Crystal, System, Theory, Closest Ag-Ru separation at the solute atom [Å], Bader charge of the silver solute [e], Silver solute atomic volume from Voronoi analysis [Å^3]
silver impurity at the (10-13)[1-210] symmetric tilt boundary in hexagonal close-packed ruthenium, "most stable site, solute coverage of 1 atom per 0.67 nm²", r²SCAN, 2.77, -0.10, 15.5